Formula	Symmetry	System	Method	Result
hexagonal C2PSnTa4	P-6m2	-	hybrid DFT (HSE06)	density of states within about 0.2 eV of the Fermi level 0.318 states/eV per atom
RhCu5	C2/m	(010) surface, 5.4 Å film	GAM	density of states within about 0.2 eV of the Fermi level 0.550 states/eV per atom
AlTa3	-	(010) slab, thickness ≈ 10 Å, indices referred to the ordered cell, Si substituted for the outermost Al	HSE12	density of states within about 0.2 eV of the Fermi level 0.426 states/eV per atom
Pt3Ag5	P4/mmm	(110) surface, 7.9 Å film	hybrid DFT (HSE06)	density of states within about 0.2 eV of the Fermi level 0.357 states/eV per atom
cubic Ba2CaFeO6	Fm-3m	(110) face, 8.7 Å thick film	DFT-PBEsol	density of states within about 0.2 eV of the Fermi level 0.443 states/eV per atom; spin polarisation near the Fermi level -85.79 %; largest spin moment on one atom 2.230 μB
Nb2Pt	I4/mcm	(101) surface, 6.0 Å film	r²SCAN+D3(BJ)-ATM+SOC	density of states within about 0.2 eV of the Fermi level 1.056 states/eV per atom
tetragonal RuTa3W2	P4/mmm	-	hybrid DFT (HSE06)	density of states within about 0.2 eV of the Fermi level 0.379 states/eV per atom
SnTa	-	(001) slab, ~11 Å thick, outermost Sn replaced by Ge	DFT-PBEsol	density of states within about 0.2 eV of the Fermi level 0.519 states/eV per atom
tetragonal HfNbPd	P4/nmm	-	r²SCAN+D3(BJ)-ATM+SOC	density of states within about 0.2 eV of the Fermi level 0.726 states/eV per atom
Ti6CoCu5	Cmm2	(010) surface, 12.9 Å film	DFT (r2SCAN)	density of states within about 0.2 eV of the Fermi level 0.670 states/eV per atom
orthorhombic Ag2Al4Cu	Imm2	(110) face, 11.3 Å thick film	DFT-PBEsol	density of states within about 0.2 eV of the Fermi level 0.300 states/eV per atom
monoclinic PdPtZn4	C2/m	(100) face, 4.1 Å thick film	DFT-PBEsol	density of states within about 0.2 eV of the Fermi level 0.376 states/eV per atom